DFT results

compound, space group, case, functional, remark, calculated VBM–CBM gap [eV], expt.
Ag4Y2AlLa, P4/nmm, superlattice with 2/2 periodicity, mBEEF, -, 0.00, -
L12 Pd3Ti, -, -, MS-B86bl, -, 0.00, -
ordered Mg0.5Cd0.5S0.25Se0.75, Cm, -, revM11, -, 6.88, -
silver tetrafluoroaurate, Pmmm, superlattice with 1/1 periodicity, HSE06+D3(BJ), -, 0.00, -
SnSe2, I-42d, -, PBEsol+D3(BJ), doubtful: it relaxed to a cell whose proportions differ from the given one's by over 8%, 0.78, SnSe2 (P-3m1): band gap = 1.0 eV (n-type)
PbSrH2O2ClBr, P3m1, superlattice with 2/2 periodicity, DD-RSH-CAM, -, 5.02, -
Au2CuLa, Cmcm, -, HSE06, -, 0.00, -
PtPdV, Pmmm, superlattice with 1/1 periodicity, HSE06, -, 0.00, -
Al2MgSe2S2, P-4, superlattice with 2/2 periodicity, PBEsol, -, 2.95, -
Hg4SrBiAs, R3m, 1 + 1 superlattice, HSE06, -, 0.00, -
InCuYTbC, Pmm2, superlattice with 2/2 periodicity, HSE06, -, 0.00, -
BiSnSe3, P2_1/m, -, HSE06, -, 0.00, -